compound, case, theory, remark, C 1s XPS peak position on a binding-energy scale zeroed at the adsorbate-free surface's vacuum level and calibrated with one measured line [eV]
"silanol-terminated SiO2 (α-cristobalite, (101) face) with 4.9 single ≡Si–OH sites per nm²", "C atom (bonded to 2 H, N and C) of intact adsorbed AlH3(NEtMe2), coverage 0.61 per nm²", PBEsol ΔSCF on r²SCAN+rVV10 geometries, "its lab check passed, but had no case like this", 291.63